1. PbMgCd2TeSSe2 [P1, #1]: HSE06 hybrid DFT (remark: doubtful: it includes the strain energy of another functional's geometry) E_mix (ref. PbCd3TeSSe2 and PbMg3TeSSe2, both Cm) -0.207 meV per atom